Simulation summary

With r2SCAN meta-GGA, we obtain for SrGe4O9 in C2 a volumetric mass density of 4.94 g/cm³ and an E_coh of 5.14 eV atom⁻¹.

With r2SCAN meta-GGA, we obtain for MgAl2SnN4 in Pmn2_1 a volumetric mass density of 4.37 g/cm³, an energy relative to competing phases of 24 meV per atom and an E_coh of 4.96 eV atom⁻¹.